According to optB88-vdW//rev-vdW-DF2, the transfer of one hydrogen atom from H<sub>2</sub>O* to the surface, leaving OH*, on Mo(110) initially covered with 2.3 EtCp groups/nm² (A = 1.75 nm²) (remark: the same calculation in rev-vdW-DF2 missed its lab check on clean surfaces' barriers; any barrier to entering the layer is left out) has an energy of the transition state relative to the gas-phase reactant of -0.06 eV. At the r2SCAN+rVV10//rev-vdW-DF2 level, RuCl4* → RuCl3* + Cl* on Ru(0001) already carrying 4.9 × 10¹⁴ C2H5/cm² (1.02 nm² cell) (remark: the same calculation in rev-vdW-DF2 missed its lab check on clean surfaces' barriers; the layer has a lower arrangement that the search missed; the barrier may be too high, as the path starts above the reactants' lowest state; the layer rearranges into a higher form than its reference, and a lower one may exist; the search may have missed a lower arrangement of the layer; any barrier to entering the layer is left out; may be bound too weakly, as this method favours another spin) shows an energy of the transition state relative to the gas-phase reactant of -3.67 eV. At the optB88-vdW//rev-vdW-DF2 level, H<sub>2</sub>O<sub>2</sub>* → OOH* + H* on Rh(111) already carrying 6.0 × 10¹⁴ Cl adatoms/cm² (A = 1.01 nm²) (remark: the same calculation in rev-vdW-DF2 missed its lab check on clean surfaces' barriers; any barrier to entering the layer is left out) shows an energy of the transition state relative to the gas-phase reactant of 0.04 eV. At the RPBE//rev-vdW-DF2 level, the reaction SiBr3Cl* → SiBr3* + Cl* on Si-terminated ZrSi2(021) (axes c < a < b) (remark: DFT didn't follow the whole path) shows an energy of the transition state relative to the gas-phase reactant of 0.86 eV.